DFT results

crystal  symmetry  case  method  remark  result
Rb2CuV2O12P2  P21/c, No. 14  -  DFT-HSE06  -  electronic permittivity 2.88; refractive index 1.70; birefringence 0.042; reflectance below the gap 0.067; electronic polarisability 24.8 Å³ per formula unit
IrSF  R3m, No. 160  -  r2SCAN+rVV10  -  mean phonon frequency (Ir) 154 cm-1; mean phonon frequency (S) 384 cm-1; mean phonon frequency (F) 258 cm-1
ordered Sb2Se1.5S1.5  Pmc21, No. 26  -  r2SCAN+SOC  The undoped crystal's own electrons and holes change the coefficient by 10 μV/K or more up to 10¹⁸ per cm³ at 900 K, and the second set's often at heavier doping and lower temperature too. Those values hang on the gap, and on giving electrons and holes the same relaxation time. r2SCAN usually makes a gap too narrow. HSE06 gives these bands a gap of 1.40 eV  undoped Seebeck coefficient (a, 600 K) -741 μV/K; undoped Seebeck coefficient (a, 900 K) -500 μV/K; undoped Seebeck coefficient (b, 600 K) 5 μV/K; undoped Seebeck coefficient (b, 900 K) -24 μV/K; undoped Seebeck coefficient (c, 600 K) 116 μV/K; undoped Seebeck coefficient (c, 900 K) 59 μV/K
RbBe2(BO3)F2  R32  holes  HSE06+SOC  -  highest power factor over relaxation time (300 K) 15 ×10¹⁰ W/(m K² s); highest power factor over relaxation time (600 K) 23 ×10¹⁰ W/(m K² s); highest power factor over relaxation time (900 K) 27 ×10¹⁰ W/(m K² s)